Computed values

According to PBE+D3(BJ), a neutral W vacancy (V_W) (site 1 of 3) in MoW3S4Se4 (space group Pmm2, No. 25) (24 atoms per supercell) (remark: doubtful: the moment doesn't fit the electron count, so bands are partly filled on this k-mesh) has a net μ_spin per cell of 0.720 μ_B and a largest atomic spin magnetic moment of 0.118 μ_B.
At the PBE+D4 level, a neutral As vacancy (V_As) (site 6 of 7) in Al6GaAs7 (space group Cm, No. 8) (42 atoms per supercell) (remark: doubtful) shows a net μ_spin per cell of 1 μ_B.
At the PBEsol level, a Mn atom occupying an Ag lattice site (Mn_Ag) in delafossite AgLuO2 (space group R-3m, No. 166) (1 in every 7 substituted) shows a net μ_spin per cell of 4 μ_B and a largest atomic spin magnetic moment of 3.825 μ_B.
At the LDA level, a neutral Al-on-As antisite defect (Al_As) (next to 3 Al and 1 Ga) in Al3GaPAs3 (space group R3m, No. 160) (32 atoms per supercell) shows a net μ_spin per cell of 0.004 μ_B and a largest atomic spin magnetic moment of 0.000 μ_B.
At the PBE level, a neutral Mn vacancy (V_Mn) in NaMnO2 (sodium manganese dioxide) (space group P2/c, No. 13) (32 atoms per supercell) shows a net μ_spin per cell of 1 μ_B and a largest atomic spin magnetic moment of 3.009 μ_B.
According to PBEsol, a neutral As vacancy (site 3 of 5) in Ga3Al2As5 (space group P1) (30-atom cell) (remark: doubtful: the moment doesn't fit the electron count, so bands are partly filled on this k-mesh) has a net μ_spin per cell of 0.778 μ_B and a largest atomic spin magnetic moment of 0.057 μ_B.
At the PBE level, a neutral S vacancy in a sheet of GeSSe (36-atom cell) (remark: doubtful) shows a net μ_spin per cell of 0.399 μ_B and a largest atomic spin magnetic moment of 0.008 μ_B.
According to PBE, a neutral Ge vacancy (V_Ge) in GeSi3O8 (space group P2/m, No. 10) (72 atoms per supercell) (remark: doubtful: the moment doesn't fit the electron count, so bands are partly filled on this k-mesh) has a net μ_spin per cell of 2.596 μ_B and a largest atomic spin magnetic moment of 0.259 μ_B.
At the r2SCAN level, a neutral Zr vacancy in Ba2ZrTiO6 (space group Fm-3m) (40-atom cell) (remark: doubtful: the moment doesn't fit the electron count, so bands are partly filled on this k-mesh) shows a net μ_spin per cell of 3.333 μ_B and a largest atomic spin magnetic moment of 0.394 μ_B.
According to PBE, Fe substituting for Mn in rutile MnF2 (space group P42/mnm) (1 in 8) has a net μ_spin per cell of 1 μ_B and a largest atomic spin magnetic moment of 4.886 μ_B.
At the PBE level, a neutral Na vacancy (V_Na) (site 2 of 4) in CuAuNa6O4 (space group Cmmm, No. 65) (48 atoms per supercell) shows a net μ_spin per cell of 1 μ_B and a largest atomic spin magnetic moment of 0.135 μ_B.
According to PBE, Sb substituting for Se in Mg2SSe (space group P-4m2) (1 in 8) has a net μ_spin per cell of 0.999 μ_B and a largest atomic spin magnetic moment of 0.255 μ_B.